DFT results

At the PBEsol on r²SCAN+rVV10 geometries level, perovskite CaTiO3:Na,Nb (1 Na_Ca + 1 Nb_Ti per 8 f.u.) (one quasi-random cell, stress-free, space group P1, pseudocubic axes a ≤ b ≤ c) (remark: not checked against measurements) shows a mean Born effective charge of Ca along a of 2.41 e, a mean Born effective charge of Ca along b of 2.42 e, a mean Born effective charge of Ca along c of 2.48 e, a mean Born effective charge of Na along a of 1.11 e, a mean Born effective charge of Na along b of 1.16 e and a mean Born effective charge of Na along c of 1.06 e. At the PBEsol on r²SCAN+rVV10 geometries level, perovskite CaTiO3 with 4 K for Ca and 4 Nb for Ti in 8 formula units (one quasi-random cell, stress-free, space group P1, pseudocubic axes a ≤ b ≤ c) (remark: not checked against measurements) shows a mean Born effective charge of Ca along a of 2.51 e, a mean Born effective charge of Ca along b of 2.51 e, a mean Born effective charge of Ca along c of 2.49 e, a mean Born effective charge of K along a of 1.15 e, a mean Born effective charge of K along b of 1.15 e and a mean Born effective charge of K along c of 1.20 e.